Calculated properties

compound & symmetry & case & theory & B Bader charge q (ground state) [e] & defect-induced change in the Bader charge on boron [e] \\
\hline
cubic boron nitride & F-43m & defect pair of S substituting for N and C substituting for N ($\mathrm{S_{N}}$–$\mathrm{C_{N}}$), charge 0, atom: B with 1 C at 1.54 Å, 2 N at 1.55 Å and 1 S at 1.78 Å, 1.5 Å from the defect & r2SCAN meta-GGA & 2.02 & -0.17 \\